Calculated properties

When Mg2Zn3S3Te2 (space group R3m) is calculated with AM05, the CBM effective mass is 0.18 m0.